First-principles data

| Crystal | Space group | Case | Method | Integrated spin magnetization in the atom's Voronoi volume [electrons] |
|---|---|---|---|---|
| diamond cubic Si | Fd-3m | interstitial Ru, charge -1, spin 1/2, about D2d symmetry, nucleus: Si with 4 Si at 2.36 Å, 6.09 Å from the atom with the most spin, mean of 8 alike | PBEsol on HSE06 geometries | 0.002 |